Simulation summary

| Crystal | Space group | Case | Method | Remark | γ$_{surf}$ [J m-2] |
|---|---|---|---|---|---|
| Mo$_{3}$CrN$_{4}$(11-20) surface | P-6m2, No. 187 | 5.6-Å-thick slab | PBE | doubtful | 2.14 |
| Heusler MnRh2Sn | Fm-3m | (110) surface, 4.4 Å film | LDA | doubtful: it includes the strain energy of another functional's geometry | 1.82 |